Computed values

With evGW0@r2SCAN, we obtain for CMgN₂ (No. 166) (uniaxial strain ε = -2% along [0001]) a computed smallest direct gap of 6.854 eV.
With DFT-HSE06, we obtain for double perovskite La₂LiNbO₆ (ε_biax = +2.4% in the (001) plane) a computed smallest direct gap of 5.189 eV, an energy relative to the unstrained cell of 6.131 meV/atom and a mean in-plane stress, positive in tension of 3.272 GPa.
Calculations on ordered Si₀.₅Ge₀.₅O₂ (No. 82) (strained +1.8% in shear between [100] and [001]) with DFT-HSE06 yield a computed smallest direct gap of 6.845 eV, an energy relative to the unstrained cell of 0.213 meV/atom and a shear stress of 0.439 GPa.
With r2SCAN+rVV10, we obtain for Pt₂Se₆Sn (No. 12) a computed smallest direct gap of 1.196 eV.
Calculations on foordite Nb₂O₆Sn with DFT-HSE06 yield a computed smallest direct gap of 2.659 eV and a median energy of the optical transitions of 6.617 eV.
With PBE0@PBE, we obtain for monoclinic AlNbO4 (C2/m) (-1.6% uniaxial strain along [010]) a computed smallest direct gap of 6.572 eV.
With DSH, we obtain for InO₄V (No. 63) a computed smallest direct gap of 6.437 eV.
With rSCAN, we obtain for Cs₂S₂Se (No. 36) (uniaxial strain ε = -3% along [001]) a computed smallest direct gap of 1.475 eV.
With AM05, we obtain for ordered Cs₀.₅Rb₀.₅Br₀.₅I₀.₅ (No. 123) (uniaxial strain ε = -1% along [100]) a computed smallest direct gap of 4.026 eV.
With DFT (LDA), we obtain for Ca₂O₄Pb (No. 139) a computed smallest direct gap of 1.995 eV.
Calculations on GeHfN₂O (No. 9) (ε_biax = -0.5% in the (001) plane) with DFT-PBEsol yield a computed smallest direct gap of 3.426 eV.
With revPBE0, we obtain for C5H4N2O3Se2 (P-1) a computed smallest direct gap of 4.078 eV.
Calculations on Br₃F (No. 36) with r2SCAN+D3(BJ) yield a computed smallest direct gap of 1.884 eV.
Calculations on FrNaRbSb (No. 164) with B1WC yield a computed smallest direct gap of 0.955 eV.
Calculations on CaCdCl₆In₂ (No. 146) with DFT-HSE06 yield a computed smallest direct gap of 4.492 eV and a hole mass (harmonic mean over directions) of 2.586 m_e.
Calculations on CdPb₇Te₈ (No. 160) with DFT-HSE06 yield a computed smallest direct gap of 1.173 eV.
With PBE0, we obtain for Ga4B3N7 (R3m) a computed smallest direct gap of 4.795 eV.
Calculations on Hg₃Pb₂Rb₂S₈ (No. 2) with optB88-vdW yield a computed smallest direct gap of 1.056 eV.
With GW (G0W0@r2SCAN), we obtain for brownmillerite Sr2In2O5 (Ima2) a computed smallest direct gap of 2.307 eV.
Calculations on AgAuBaSeSiTe₃ (No. 1) with GW (G0W0@PBE) yield a computed smallest direct gap of 0.955 eV.
Calculations on Br₂ClCs₃ (No. 164) with GW (G0W0@HSE06) yield a computed smallest direct gap of 7.390 eV.
Calculations on MgPbTe₄Zn₂ (No. 38) with vdW-DF-cx yield a computed smallest direct gap of 1.263 eV.
Calculations on B₃BaCa₃LiN₆ (No. 166) (cell parameters taken from LiBaSr₃B₃N₆) with DFT-HSE06 yield a computed smallest direct gap of 3.844 eV.
Calculations on C₂H₆Hg (No. 14) with DD-r2SCANH yield a computed smallest direct gap of 6.888 eV.
Calculations on rutile O₂Ti with GW (G0W0@PBEsol) yield a computed smallest direct gap of 3.348 eV. Experimentally, O2Ti (P42/mnm) has a smallest direct gap of 3.2 eV (rutile).
With SCAN0, we obtain for BaBiHgNa (No. 216) (ε_biax = +0.5% in the (111) plane) a computed smallest direct gap of 1.746 eV.
Calculations on AlAsIn₂P₂ (No. 156) with DFT-HSE06 yield a computed smallest direct gap of 1.387 eV and a median energy of the optical transitions of 4.882 eV.
With AM05, we obtain for Ba₃O₉Ti₂Zr (No. 164) a computed smallest direct gap of 2.288 eV.
Calculations on PtS₄Zr (No. 10) (uniaxial strain ε = +1% along [001]) with evGW0@r2SCAN yield a computed smallest direct gap of 1.955 eV.
With DFT-HSE06, we obtain for MgSe (No. 194) a computed smallest direct gap of 2.899 eV. As measured, MgSe (zinc blende, F-43m) has a band gap of 4.05 eV (300 K).
Calculations on CuGa₂S₂Sb (No. 119) (cell parameters taken from CuGa₂AsS₂) with DFT-HSE06 yield a computed smallest direct gap of 0.530 eV.
Calculations on C₅H₃I₂N (No. 42) (uniaxial strain ε = +1.5% along [100]) with DD-RSH-CAM yield a computed smallest direct gap of 5.944 eV.